When F_O in low-density a-InGaZnO4 (4.75 g/cm³) (O site, d(O–Zn) = 1.95, 2.00, 2.05 Å and d(O–In) = 2.06 Å in the defect-free cell) is calculated with r2SCAN meta-GGA (remark: a learned potential made the glass; not checked against measurements; one site in one model), the energy change on filling the oxygen vacancy from ½F2 (charge 0 before and +1 after, Fermi level at the conduction band edge, negative if favourable) is -4.62 eV and the energy change on filling the oxygen vacancy from ½F2 (charge +2 before and +1 after, Fermi level at the conduction band edge, negative if favourable) is -4.60 eV.